Calculated properties

- β-Si$_{3}$N$_{4}$(0001) surface with 6.0 NH$_{2}$/nm² and 6.0 NH/nm², reaction N-AlMe(NH2)* + NH3 → N-Al(NH2)2* + CH4 (co-reactant's ligand exchange; following N-H* + AlMe3 → N-AlMe2* + CH4 and then N-AlMe2* + NH3 → N-AlMe(NH2)* + CH4; the grafted Al is bonded to one N and two NH2 of the surface), computational cell spanning 1.50 nm^2: HSE06-D3(BJ)//r2SCAN+rVV10 (remark: not checked against measurements) reactant adsorption energy (negative if bound) -0.43 eV, reaction energy after byproduct desorption, relative to the separated reactants -0.86 eV, net energy change for adsorption plus surface reaction, starting from separated reactants and excluding product desorption -1.02 eV, desorption energy of the gaseous byproduct 0.17 eV
- zirconium disilicide (ZrSi$_{2}$) in Cmcm, Ta$_{Zr}$ center, chemical-potential range limited by precipitation of the pure elements or by vacancies forming spontaneously, without other compounds as competing phases: RPBE on r2SCAN geometries (remark: not checked against measurements) solution energy of Ta under Zr-rich conditions, relative to bulk Ta 1.05 eV, solution energy of Ta under Si-rich conditions, relative to bulk Ta -0.61 eV
- Si dangling bond (backed by two Si and one Ge) with added H near the interface of SiO2 on Si0.5Ge0.5(001) strained to Si, depth in Si$_{0.5}$Ge$_{0.5}$ = 0.8 Å, relative to interface 2: DFT-HSE06 (remark: one site in one model; a lower structure may be missing; this method missed its lab check) H binding energy (positive if bound) relative to interstitial H 8.4 Å into Si$_{0.5}$Ge$_{0.5}$, Fermi level at the Si$_{0.5}$Ge$_{0.5}$ VBM 2.44 eV, energy to release H into an interstitial site 8.4 Å into Si$_{0.5}$Ge$_{0.5}$, Fermi level mid-gap in Si$_{0.5}$Ge$_{0.5}$ 2.53 eV, energy to release H into an interstitial site 8.4 Å into Si$_{0.5}$Ge$_{0.5}$, Fermi level at the Si$_{0.5}$Ge$_{0.5}$ conduction-band minimum 1.84 eV
- unmodified aluminum (111), ordered monolayer of the sulfonic acid C10H5F17O3S (R-SO3H → RSO3* + ½ H2, R = 1H,1H,2H,2H-perfluorodecyl), coverage 2.42 molecules nm⁻², 1 per surface cell: optB88-vdW on rev-vdW-DF2 geometries (remark: not checked against measurements; a thicker slab binds a little more weakly) reaction energy per molecule relative to the uncoated surface and gas-phase molecules (negative = favorable) -3.26 eV
- otherwise clean (110)-oriented GaSb surface, reaction PH2* → PH* + H* (decomposition of an adsorbed fragment; the group's H moves to a surface Sb atom that is three or more bonds from its site, and its P atom bonds to a surface Ga atom that is two bonds from its site) at two bonded surface atoms (Ga-PH2 and Sb-H), 1.58 nm² simulation cell: rev-vdW-DF2//r2SCAN+rVV10 (remark: not checked against measurements; the surface rearranged as it relaxed) net energy change on reaction, ΔE 1.39 eV, reaction energy into the product at the optimal site identified 0.66 eV
- adsorbate-free ($\bar{1}$11) face of monoclinic-phase ZrO$_{2}$, band of the Hf-Cl stretch of Cl bonded to Hf (one mode per cell) at the reacting site before the step HfCl3* → HfCl2* + Cl* (earlier: HfCl4 dissociates at its bond to Cl), slab model with a cell area of 1.3 nm²: rev-vdW-DF2 (remark: not checked against measurements) integrated IR absorption intensity per cell, polarised along the surface normal 24 km/mol
- TaB2 in P6/mmm, Si migration by the vacancy mechanism, on Ta's site, paired with a vacancy of Ta: HSE06 on r2SCAN geometries (remark: not checked against measurements; an upper bound; a hybrid on so coarse a k-mesh is unreliable in a metal; activation energies built on it missed their lab check) activation energy for migration within the (001) plane 4.67 eV
- amorphous In2O3, In atom (bonded to 6 O; 3.44 Å from the defect) at an O vacancy holding one H (charge +1; as H on metal; the missing O was bonded to 3 In; nearest metals In at 2.1 Å, In at 2.2 Å, In at 2.3 Å, In at 3.1 Å and In at 3.2 Å): LAK on r2SCAN geometries (remark: such values missed their lab check, which had only other elements; a learned potential made the glass) ¹¹⁵In quadrupole coupling C_Q (eQV_zz/h) -201 MHz
- interstitial H near the interface of SiO$_{2}$ on the polar faces of 4H-SiC, 2.4 Å into the 4H-SiC from interface 2, the C face, (000-1), of 4H-SiC against SiO2, bonded to 1 C + 1 Si at charge +1, bonded to 1 C at charge -1, Fermi level at the VBM of 4H-SiC, against H2 molecules: HISS (remark: one site in one model; involves a charge that breaks a bond of the interface's own; not checked against measurements) ΔE$_{f}$, charge state 0 0.38 eV, ΔE$_{f}$, charge state -1 2.88 eV
- Si(100)-(2×1) with one OH and one H on each dimer, all OH on the same side of the dimer row, one impact of a neutral 25 eV Ar atom, perpendicular incidence, aimed 0.1 Å off the highest Si atom, path 0.97 Å from H (2.0 Å above the top) and 0.73 Å from O (1.5 Å above the top), substrate at 0 K, depths from the host's highest atom, positive downward, negative above: r2SCAN molecular dynamics (remark: the total energy wasn't well conserved; one trajectory, not a mean) potential energy change at 39.3 fs 5.62 eV, potential energy change at 53 fs 9.66 eV, potential energy change at 128.1 fs 17.11 eV, potential energy change at 209.5 fs 14.40 eV, potential energy change at 247.2 fs 13.00 eV, potential energy change at 313.6 fs 13.33 eV
- Au on Ir's site in amorphous Ir45Ta55, mean over sites: DFT-r2SCAN (remark: not checked against measurements; a learned potential made the glass; only 2 sites gave a value) substitution energy relative to bulk Au and bulk Ir 1.25 eV
- Hf$_{0.5}$Zr$_{0.5}$O$_{2}$ in the polar orthorhombic phase (space group Pca2_1, No. 29) with uncompensated V_O on 3.12% of O sites, (001) thin film, in-plane biaxial strain -2%, one Hf$_{16}$Zr$_{16}$O$_{62}$ quasirandom supercell, homogeneous ferroelectric switching along the Pbcm path in which O²⁻ penetrates the cation planes: DFT-r2SCAN (remark: not checked against measurements) polarization switching barrier 131.2 meV per formula unit, energy difference between the reversed and initial states at fixed dopant positions 1.4 meV per formula unit, ½ΔP on switching, c-axis component 65.9 μC/cm2
- reaction Al(EtCp)* → Al* + (EtCp)* on Al-terminated Ni2Al3(10-11): harmonic transition-state theory on optB88-vdW//rev-vdW-DF2 (remark: the same calculation in rev-vdW-DF2 missed its lab check on barriers; DFT didn't follow the whole path) log10 of the forward rate constant in s⁻¹ at 200 °C 6.5, log10 of the forward rate constant in s⁻¹ at 300 °C 7.3, log10 of the forward rate constant in s⁻¹ at 400 °C 7.9, log10 of the reverse reaction rate per site in s⁻¹ at unit coverages and 300 °C 1.4, log10 of the reactive sticking coefficient at 300 °C 0.0
- amorphous ZnSnO3, reaction Zn-O + HF → Zn-F + H-O of one molecule with one Zn-O bond, at one 2.09 Å bond picked as typical, with the attacked Zn bonded to 5 O, and the leaving O to 2 Sn and 1 Zn at angles of 97° and 122° to the bond: PBE0-D3(BJ) on r2SCAN+rVV10 geometries (remark: a learned potential made the glass; the molecule falls apart with no barrier; the attacked bond doesn't fully break) theoretical Γ-point band gap of the product supercell 2.77 eV
- antiferrodistortive strontium titanate, Rh$_{Ti}$ center, M$_{tot}$ = 2 μ_B at q = +1, M$_{tot}$ = 1 μ_B at q = 0: DD-r2SCAN (remark: depends on the cell's size; may include a distortion of the host itself; such values missed their lab check) vertical transition energy for radiative electron capture, initial charge state +1 1.70 eV, E$_{abs}$ for electron photoemission to the conduction band from q = 0 (vertical) 3.43 eV, E$_{em}$^vert (h⁺ capture, initial q = 0) 0.32 eV, optical ionization energy (vertical) for hole detrapping from charge +1 2.06 eV
- clean (110) facet of RuO$_{2}$, ordered monolayer of the carboxylic acid C9H18O2 (R-COOH → RCOO* + H*, R = octyl, H* on a surface anion), coverage 3.4 molecules nm⁻², 2 per surface cell: optB88-vdW on rev-vdW-DF2 geometries (remark: not checked against measurements; r2SCAN+rVV10's magnetism here may be an artefact; noisy by about 0.05 eV) surface work function prior to functionalisation 5.76 eV
- Ag_i in a-SiOCN:H (11% H), charge state -1, ground-state site in each structural model, averaged over models: DFT-r2SCAN (remark: this method missed its lab check; the glass is a bond-switching model) nearest-neighbor distance of Ag 1.78 Å
- reaction Zr(N(CH3)2)* + H* → Zr* + HN(CH3)2* on Al-terminated D023-ZrAl3(110): harmonic transition-state theory on rev-vdW-DF2 (remark: this method missed its lab check on barriers) log10 k$_{fwd}$ (s⁻¹ per site, unit coverages) at 200 °C -10.4, log10 k$_{fwd}$ (s⁻¹ per site, unit coverages) at 300 °C -6.5, log10 k$_{fwd}$ (s⁻¹ per site, unit coverages) at 400 °C -3.7, log10 of the reverse reaction rate per site in s⁻¹ at unit coverages and 300 °C 1.4
- HfO$_{2}$($\bar{1}$11) (monoclinic, hydroxylated, terminal OH 2.3/nm², bridging OH 2.3/nm²), band of the antisymmetric Hf-O stretch of O bonded to three Hf and Ru (mixed with the Hf-O stretch of O bonded to two Hf and Ru; the lower in wavenumber of 2 such; 2 modes per cell) at the reacting site after the step O-H* + RuCp2 → O-Ru(C5H5)* + CpH, slab model with a cell area of 1.3 nm²: rev-vdW-DF2 (remark: not checked against measurements; the product may have lower forms) integrated IR absorption intensity per cell, polarised along the surface normal 14 km/mol
- gaseous SbH2, name: antimony dihydride: binary-encounter-Bethe (BEB) theory on G0W0 levels//ωB97X-D3(BJ) (remark: not checked against measurements) energy of the electron-impact ionisation cross-section maximum 50 eV
- B adatom on Ni(111): r2SCAN+rVV10 (remark: not checked against measurements; the program warned about an electronic state) energy of adsorption from the free atom (negative for stable adsorption) -5.768 eV
- RhAl in Pm-3m, in shear on (110) along [001], other stresses relaxed: DFT-PBEsol (remark: the same calculation in r2SCAN missed its lab check; in r2SCAN an instability sets in before the peak) theoretical shear strength at the first true-stress peak 17.1 GPa
- α-cristobalite SiO$_{2}$(101) surface with 4.9 single silanol groups per nm², band of the Si-O stretch of O bonded to Hf and Si (mixed with the Hf-O stretch of O bonded to Hf and Si; one mode per cell) at the reacting site before the step O-HfCl3* + glycol → O-HfCl2(OCH2CH2OH)* + HCl (earlier: HfCl4 binds at O-H and loses Cl as HCl), slab model with a cell area of 1.6 nm²: rev-vdW-DF2 (remark: such values missed their lab check in r2SCAN+rVV10) harmonic vibrational wavenumber ν̃ 999 cm⁻¹
- H$_{2}$Se/C54-TiSi$_{2}$(001) adsorption system with a bare substrate, molecular adsorption, coverage 0.64 nm⁻²: r2SCAN+rVV10 (remark: not checked against measurements; the thin slab distorts; the surface is metastable, as it has a lower form; at best metastable, as a reacted form is lower in r2SCAN+rVV10) electronic adsorption energy ΔE$_{ads}$, exothermic negative -0.93 eV